Simulation summary

Crystal; System; Functional; Remark; Result
oxygen interstitial in a-InGaZnO₄; at a site where it rests at charge 0 as a peroxide ion, with O bonded to Ga at 1.85 Å, In at 2.28 Å, In at 2.29 Å, and O bonded to Zn at 1.96 Å, In at 2.22 Å; HSE06 (relaxed in HSE06); "a learned potential made the glass; not checked against measurements, and a related check on crystals missed; one site in one model"; effective correlation energy U -0.79 eV
extra O atom at an interstitial site near the amorphous HfO₂/amorphous InGaZn₄O₇ interface; z = 1.2 Å into a-HfO₂ (z = 0 at interface 1), nearest bonded atoms 2 O at q = +2, 2 Hf and 1 Zn at q = -2; TASK; "one site in one model; includes a wider rearrangement of the stack; the defect moves or rebonds away from this site; the same calculation in HSE06 missed its lab check"; effective U for charge state -1 -0.06 eV
interstitial H near the interface of amorphous Hf0.5Zr0.5O2 on amorphous SiO2; 1.3 Å into the amorphous SiO2 from interface 1, bonded to 1 O at charge +1, bonded to 1 Si at charge -1; HSE06; "one site in one model; the H stays a proton, with its electrons on the stack's own atoms; its depth differs with its charge; this method missed its lab check"; effective U for charge state 0 -2.83 eV
interstitial O in amorphous In-Ga-O with an In/Ga atomic ratio of 2/1; at a site where it rests at charge 0 as a peroxide ion, with O bonded to In at 2.18 Å, In at 2.23 Å, In at 2.26 Å, and O bonded to In at 2.17 Å, In at 2.43 Å, In at 2.56 Å; HSE06; "a learned potential made the glass; not checked against measurements, and a related check on crystals missed; a single hole may be bound too weakly; one site in one model"; effective correlation energy U -0.92 eV
SiO2 on Si(001) under 1.5% biaxial tension; Si dangling bond (backed by three Si, a model of the Pb1 centre) near the interface, 1.1 Å from interface 1 on the Si side; r2SCAN; "one site in one model; the same calculation in HSE06 failed its lab check"; effective U for charge state 0 1.01 eV
oxygen vacancy near the a-SiO₂/a-InGaZnO₄ interface (model 2); 2-coordinated site (all Si) in amorphous SiO₂, 5.7 Å away from interface 1; r2SCAN; "one site in one model; the same calculation in HSE06 missed its lab check"; effective U for charge state +1 -2.23 eV
V_O near the a-Al₂O₃/a-SiO₂ interface; distance to interface 2 = 1.4 Å, in a-SiO₂, nearest neighbors 1 × Al, 1 × Si; HSE06; "one site in one model; not converged with the cell's size; this method missed its lab check"; effective U for charge state +1 -1.31 eV
interstitial C near the interface of SiO2 on 4H-SiC(11-20); 4.7 Å into the amorphous SiO2 from interface 1, bonded to 2 O + 1 Si at charge +2, bonded to 1 O + 2 Si at charge -2; HSE06; "one site in one model; includes a wider rearrangement of the stack; not converged with the cell's size; this method missed its lab check"; effective U for charge state -1 1.00 eV
nitrogen substituting for oxygen in amorphous indium gallium zinc oxide (In:Ga:Zn = 1:1:2); O site with Ga–O = 1.90 Å, Zn–O = 2.08, 2.25 Å and In–O = 2.09 Å before defect formation; r2SCAN; "a learned potential made the glass; not checked against measurements, and a related check on crystals missed; a single hole may be bound too weakly; one site in one model; the holes would rather be in the valence band"; effective correlation energy U 0.39 eV
interstitial O in amorphous In-Ga-O with an In/Ga atomic ratio of 3/1; where at net charge 0 the defect is a peroxide dumbbell, its two O ends bound to In at 2.23/2.24 Å and 2.07/2.17 Å respectively; r2SCAN; "a learned potential made the glass; not checked against measurements, and a related check on crystals missed; a single hole may be bound too weakly; one site in one model"; effective correlation energy U -0.74 eV
V_Si near the HfO₂/Si(001) interface; 0.3 Å into the Si from interface 1, the upper (001) face of Si against HfO2, at a site bonded to 2 O + 2 Si; TASK; "one site in one model; includes a wider rearrangement of the stack; not converged with the cell's size; the same calculation in HSE06 missed its lab check"; "effective U for charge state -1 -0.31 eV; effective U for charge state -2 0.64 eV"
nitrogen substituting for oxygen in amorphous Ga₂O₃; on a threefold-coordinated O site with Ga neighbors at 1.83, 1.90 and 1.93 Å in the pristine host; HISS; "a learned potential made the glass; not checked against measurements, and a related check on crystals missed; a single hole may be bound too weakly; one site in one model"; effective correlation energy U 0.51 eV
an interstitial O2 molecule in amorphous In-Ga-Zn oxide (In:Ga:Zn = 1:2:1); at a site beside a void where it rests at charge 0 as a triplet O2 molecule, with O bonded to no metal, and O bonded to Zn at 2.32 Å; HSE06 (relaxed in HSE06); "a learned potential made the glass; not checked against measurements, and a related check on crystals missed; one site in one model"; effective correlation energy U 0.44 eV
O at an interstitial site in amorphous In-Ga-Zn oxide (In:Ga:Zn = 5:1:6 at. ratio); at a site where it rests at charge 0 as a peroxide ion, with O bonded to Zn at 2.05 Å, Zn at 2.16 Å, In at 2.22 Å, and O bonded to Zn at 1.94 Å, Zn at 2.24 Å, In at 2.32 Å, Zn at 2.46 Å; HSE06 (relaxed in HSE06); "a learned potential made the glass; not checked against measurements, and a related check on crystals missed; one site in one model"; effective correlation energy U -0.99 eV
O₂ molecule at an interstitial site in amorphous InGaZnO with an In:Ga:Zn ratio of 3:1:1; cavity-adjacent site, triplet η¹-O₂ on In when q = 0, r(In–O) = 2.59 Å, terminal O not metal-coordinated; HSE06; "a learned potential made the glass; not checked against measurements, and a related check on crystals missed; one site in one model; includes a lasting rearrangement of the glass"; effective correlation energy U 0.37 eV
nitrogen vacancy (V_N) in the vicinity of the Al₂O₃/Al₀.₂₅Ga₀.₇₅N(0001) interface; 6.1 Å into the Al₀.₂₅Ga₀.₇₅N from interface 2 (N-face (0001̄) Al₀.₂₅Ga₀.₇₅N against Al₂O₃), site bonded to 1 Al + 3 Ga; HSE06; "one site in one model; this method missed its lab check"; "effective U for charge state +2 -0.06 eV; effective U for charge state +1 2.79 eV; effective U for charge state 0 0.21 eV"